Calculated properties

Ta3W in R-3m
functional: r2SCAN
modulus of rigidity: 70.3 GPa
Young modulus: 191 GPa
Poisson's coefficient ν: 0.36
ρ: 17.4 g/cm3
hydrostatic bulk modulus: 229 GPa
A^U: 0.00

CrHfTe4 in P2/m, monoclinic
functional: r²SCAN+rVV10
modulus of rigidity: 16.1 GPa
Young modulus: 41.6 GPa
Poisson's coefficient ν: 0.29
ρ: 7.20 g/cm3
hydrostatic bulk modulus: 31.0 GPa
A^U: 1.4

Ti5Mn7 in P-3m1, trigonal
functional: r2SCAN
modulus of rigidity: 68.8 GPa
Young modulus: 151 GPa
Poisson's coefficient ν: 0.10
ρ: 6.02 g/cm3
hydrostatic bulk modulus: 62.6 GPa
A^U: 0.33

YMg5 in P4/mmm, tetragonal
functional: r2SCAN
modulus of rigidity: 26.3 GPa
Young modulus: 64.8 GPa
Poisson's coefficient ν: 0.23
ρ: 2.41 g/cm3
hydrostatic bulk modulus: 40.6 GPa
A^U: 2.5

Sr2Ag2Zn3 in C2/m, monoclinic
functional: r2SCAN
modulus of rigidity: 16.5 GPa
Young modulus: 43.2 GPa
Poisson's coefficient ν: 0.31
ρ: 5.63 g/cm3
hydrostatic bulk modulus: 37.0 GPa
A^U: 1.1

CuNiFe2Cr8S16 in R3m, rhombohedral
functional: r2SCAN
modulus of rigidity: 35.2 GPa
Young modulus: 93.8 GPa
Poisson's coefficient ν: 0.33
ρ: 3.98 g/cm3
hydrostatic bulk modulus: 94.1 GPa
A^U: 0.46

SrGaSi in P-6m2, hexagonal
functional: r2SCAN
modulus of rigidity: 46.1 GPa
Young modulus: 110 GPa
Poisson's coefficient ν: 0.19
ρ: 4.30 g/cm3
hydrostatic bulk modulus: 56.6 GPa
A^U: 0.21

ScOs3B4 in Cmcm, orthorhombic
functional: r2SCAN
modulus of rigidity: 186 GPa
Young modulus: 465 GPa
Poisson's coefficient ν: 0.25
ρ: 12.8 g/cm3
hydrostatic bulk modulus: 307 GPa
A^U: 0.11

TiPdZnIn in F-43m, cubic
functional: r2SCAN
modulus of rigidity: 25.9 GPa
Young modulus: 72.9 GPa
Poisson's coefficient ν: 0.41
ρ: 8.48 g/cm3
hydrostatic bulk modulus: 132 GPa
A^U: 20

Pt2GaSi in P2_1/m, monoclinic
functional: r2SCAN
modulus of rigidity: 66.4 GPa
Young modulus: 176 GPa
Poisson's coefficient ν: 0.33
ρ: 13.1 g/cm3
hydrostatic bulk modulus: 167 GPa
A^U: 1.2

Ca2AgZn2P3 in P6_3/mmc, hexagonal
functional: r2SCAN
modulus of rigidity: 42.9 GPa
Young modulus: 107 GPa
Poisson's coefficient ν: 0.25
ρ: 4.29 g/cm3
hydrostatic bulk modulus: 70.1 GPa
A^U: 0.15

AuSbS2 in P-1, triclinic
functional: r²SCAN+rVV10
modulus of rigidity: 10.5 GPa
Young modulus: 27.8 GPa
Poisson's coefficient ν: 0.33
ρ: 6.23 g/cm3
hydrostatic bulk modulus: 17.1 GPa
A^U: 13